Computed values

| formula | symmetry | system | functional | result |
|---|---|---|---|---|
| TiFeCo2Ir2Ga2 | P-4m2 | - | r2SCAN + spin-orbit coupling | orbital contribution to the Co magnetic moment with spins oriented along the a axis 0.021 Bohr magnetons |
| tetragonal TiV$_{4}$Mn$_{5}$ | P4/mmm, tetragonal | - | r2SCAN + spin-orbit coupling | magnetocrystalline anisotropy K -0.0098 MJ/m³; magnetocrystalline anisotropy (MCA) -0.0009 meV per magnetic atom |
| CoNb3S6 | P6322 | neutral Nb vacancy, site 4f at 1/3 2/3 0.5, Nb-rich | r2SCAN meta-GGA | unrelaxed defect formation energy 5.97 eV |
| tetragonal La$_{2}$Rh$_{3}$AuSn$_{4}$ | P$\bar{4}$m2, tetragonal | Mössbauer signal from 197Au nuclei | r2SCAN meta-GGA | quadrupole splitting ΔE$_{Q}$ of Au 0.43 mm/s; V$_{zz}$ at the Au nucleus 4.05 ×10²¹ V/m²; EFG asymmetry parameter η at the Au site 0.00 |
| orthorhombic HfNiRhPt | Pmmm, orthorhombic | - | r2SCAN + spin-orbit coupling | magnetocrystalline anisotropy K 0.31 MJ/m³; magnetocrystalline anisotropy (MCA) 0.11 meV per magnetic atom |
| triclinic SrAs$_{2}$S$_{4}$ | P1, triclinic | - | r2SCAN+rVV10 | rms vibrational amplitude of strontium along a single axis at T = 0 K 0.049 angstrom; rms vibrational amplitude of arsenic along a single axis at T = 0 K 0.048 angstrom; rms vibrational amplitude of sulfur along a single axis at T = 0 K 0.060 angstrom |
| monoclinic Ba$_{2}$TaO$_{4}$ | C2/m, monoclinic | - | r2SCAN+rVV10 | ħω_p 2.19 eV; RMS Fermi velocity 6.04 ×10⁵ m/s; ρ·λ 63.3 ×10⁻¹⁶ Ω m²; minimum plasma frequency 0.21 eV; largest principal value of ω$_{p}$ 3.10 eV; ρλ product along the best axis 29.6 ×10⁻¹⁶ Ω m² |
| monoclinic AgCd$_{2}$GaSe$_{2}$S$_{2}$ | Cm, monoclinic | - | r2SCAN+rVV10 | S a-axis RMS displacement at 298 K 0.128 angstrom; u$_{rms}$(S) along b at 298 K 0.136 angstrom; rms displacement of S along c at 298 K 0.128 angstrom |
| Mn4Pd5Pt | C2/m | - | r2SCAN meta-GGA | V$_{zz}$ at the Pt nucleus -10.9 ×10²¹ V/m²; EFG asymmetry parameter η at the Pt site 0.97 |
| orthorhombic PdAu$_{2}$Zn$_{6}$ | Immm, orthorhombic | Mössbauer signal from 197Au nuclei | r2SCAN meta-GGA | quadrupole splitting ΔE$_{Q}$ of Au 1.54 mm/s; V$_{zz}$ at the Au nucleus 14.5 ×10²¹ V/m²; EFG asymmetry parameter η at the Au site 0.17 |
| Rh2Pd3Pt2 | P-1 | - | r2SCAN + spin-orbit coupling | magnetocrystalline anisotropy K 1.73 MJ/m³; magnetocrystalline anisotropy (MCA) 0.56 meV per magnetic atom; magnetic anisotropy field H$_{K}$ 8.5 T; magnetic hardness parameter κ 2.88; theoretical maximum energy product 52 kJ/m³ |
| monoclinic Hg(NO$_{3}$)(OH) | P2$_{1}$/c, monoclinic | Ag substituting for Hg, in equilibrium with the phases into which the crystal would decompose | r2SCAN+rVV10 with HSE06 band edges | E$_{f}$(q = +1, E$_{F}$ = E$_{VBM}$) -0.30 eV; E$_{f}$(q = 0, E$_{F}$ = E$_{VBM}$) 0.59 eV |
| hexagonal Mg$_{3}$BN$_{3}$ | - | - | r2SCAN + spin-orbit coupling | undoped a-axis Seebeck coefficient at 900 K -737 μV K⁻¹; intrinsic c-axis thermopower at 900 K -1028 μV K⁻¹ |
| monoclinic K$_{2}$Au$_{2}$P$_{2}$Se$_{6}$ | C2/m, monoclinic | - | r2SCAN+rVV10 | magnitude of C$_{Q}$(Au) 616 MHz; frequency of the uppermost Au NQR line 309 MHz |
| ε-Bi$_{2}$O$_{3}$ | - | Fe substituting for Bi | r2SCAN with HSE06 band edges | trap depth E$_{c}$ − E$_{t}$ (−/0) 0.90 eV |
| tetragonal LaY$_{2}$Bi$_{2}$ | P4/mbm, tetragonal | - | r2SCAN+rVV10 | average QTAIM atomic volume of La 31.6 Å³; average QTAIM atomic volume of Y 20.0 Å³; average QTAIM atomic volume of Bi 41.5 Å³ |
| orthorhombic Ba₅PuN₄F₂ | Amm2 | - | r2SCAN meta-GGA | calculated band-gap energy (incl. SOC) 0.80 eV |
| BiIrSe | P213 | Se vacancy | HSE06 hybrid DFT | trap level E$_{t}$ − E$_{v}$ (+/2+) 0.27 eV; trap depth E$_{c}$ − E$_{t}$ (+/2+) 0.91 eV; trap level E$_{t}$ − E$_{v}$ (0/+) 0.29 eV; trap depth E$_{c}$ − E$_{t}$ (0/+) 0.88 eV |
| cubic VCr$_{2}$Ru | F$\bar{4}$3m, cubic | - | r2SCAN meta-GGA | magnon stiffness 6860 meV Å²; A$_{exch}$ 53 pJ/m |
| monoclinic Ba$_{6}$RhO$_{2}$ | C2/m, monoclinic | - | r2SCAN+rVV10 | worst-axis ρ$_{0λ}$ 517 ×10⁻¹⁶ Ω m² |
| Li2IrF6 | P42/mnm | - | r2SCAN meta-GGA | V$_{zz}$ at the Ir nucleus -42.5 ×10²¹ V/m²; EFG asymmetry parameter η at the Ir site 0.14 |
| Cr3Pt5 | Cmmm | - | r2SCAN meta-GGA | energy above the ground-state hull 27 meV atom⁻¹ |
| tetragonal Fe$_{8}$Cu | I4/mmm, tetragonal | - | r2SCAN + spin-orbit coupling | magnetocrystalline anisotropy K -0.29 MJ/m³; magnetocrystalline anisotropy (MCA) -0.024 meV per magnetic atom |
| Y5ScN6 | C2/m | Co on Sc's site | HSE06 hybrid DFT | trap level E$_{t}$ − E$_{v}$ (−/0) 0.13 eV; trap depth E$_{c}$ − E$_{t}$ (−/0) 0.93 eV |